Compound  Space group  System  Theory  Remark  Result  expt.
ordered W₀.₅Mo₀.₅O₂  Cm  sheet, 5-layer  PBE+D3(BJ)  -  mean distance to the nearest neighbour 2.030 Å; height between the outermost atoms 22.46 Å; mean spacing of the layers 4.998 Å  -
anatase TiO₂  I4₁/amd  (110)-oriented surface, 9.3 Å thick film  DFT (PBE)  -  computed band gap 2.18 eV  bulk TiO2 (anatase, I41/amd): band gap 3.2 eV (bulk)
ordered PbS₀.₂₅Se₀.₇₅  P4/mmm  -  PET-OMat-S (machine-learned potential)  -  volume 29.3 Å³ per atom  -
Hf₂TiVO₈  Cm  N atom occupying an O lattice site (next to 1 Hf, 1 Ti and 1 V), with 12.5% nitrogen  DFT (PBEsol)  doubtful  largest spin moment on one atom 0.000 μB  -
MgSnSb₂  R3m  neutral Cu at an interstitial site, 28 atoms/cell  DFT (PBEsol)  -  density of states within about 0.4 eV of the Fermi level 0.235 states/eV per atom  -
Cr₂SiO₄  Fdd2  Ge atom occupying a Si lattice site, 1 in every 4 substituted  DFT (PBE)  -  net spin moment of the cell 0.000 μB; largest spin moment on one atom 3.206 μB  -
Fe₂CoAl  P4/mmm  (110)-oriented surface, 5.7 Å thick film  DFT (PBE)  -  density of states within about 0.2 eV of the Fermi level 1.040 states/eV per atom; spin polarisation near the Fermi level -57.41 %; largest spin moment on one atom 2.521 μB  -
H₂CrO₂  Cmc2₁  sheet, 2-layer  r2SCAN meta-GGA  not the ground state  electron affinity 1.62 eV  -
Sn₂SiGe₃  Cm  -  DFT (PBEsol)  -  computed band gap 0.00 eV  -
Na₂BaCdSb₂  Pmc2₁  -  r2SCAN meta-GGA  -  shear modulus (Hill average) 14.33 GPa; Young's modulus (Hill average) 36.99 GPa; highest zone-centre vibration of the computed cell 184.0 cm⁻¹; Poisson's ratio (Hill average) 0.290; longitudinal speed of sound in a polycrystal 3.197 km/s; transverse speed of sound in a polycrystal 1.738 km/s  -
Si₂CGe  P3m1  -  DFT-LDA  doubtful: it includes the strain energy of another functional's geometry  formation energy 0.42 eV per atom  -
HfSeTe  P3m1  -  DFT-LDA  -  density of states within about 0.2 eV of the Fermi level 0.239 states/eV per atom; mean Fermi velocity 4.340 10⁵ m/s  -